HSE06 run on BN [F4̄3m], v_N-O_N complex, charge +1, spin 1/2, about Cs symmetry, nucleus: B with 3 N at 1.54 to 1.61 Å and 1 B at 1.93 Å, 1.93 Å from the atom with the most spin (remark: this charge is never the stable one) finished: ¹¹B quadrupolar coupling constant C_Q = 0.74 MHz, η = 0.32, ∫(ρ↑ − ρ↓) dV over the atom's Voronoi cell = 0.169 electrons, N_s↑ − N_s↓ in the atom's PAW sphere = 0.021 electrons, p-orbital spin population in the atom's PAW sphere = 0.100 electrons